rev-vdW-DF2 predicts that surface-bound SiF$_2$N(CH$_3$)$_2$ on PtSi (011) in the b < a < c axis setting, Si-terminated (remark: this method missed its lab check) has a formation energy referenced to gas-phase CH$_4$, NH$_3$, SiH$_4$, HF and H$_2$ of -2.76 eV.

HSE06 (relaxed in HSE06) gives interstitial O in amorphous In-Ga-Zn oxide (In:Ga:Zn = 3:2:1) (at a site where it rests at charge 0 as a peroxide ion, with O bonded to In at 2.13 Å, and O bonded to In at 2.26 Å, In at 2.36 Å, In at 2.37 Å, Fermi level at the conduction band minimum, against ½O2) (remark: a learned potential made the glass; not checked against measurements, and a related check on crystals missed; one site in one model) a defect formation energy, q = 0 of 0.56 eV, a defect formation energy, q = -1 of 0.64 eV and a defect formation energy, q = -2 of -0.74 eV.